First-principles data

HISS gives platinum on the gallium site (Pt_Ga) in gallium(III) phosphide (net spin 1 μB at charge 0 and 0 μB at charge -1) (remark: the spin is unsure; a lower electronic state was found; from an extrapolated curve; such barriers missed their lab check, and real ones can be far lower) a ΔEb for hole capture, q = -1 (classical, from potential energy curves along the configuration coordinate) of 0.66 eV.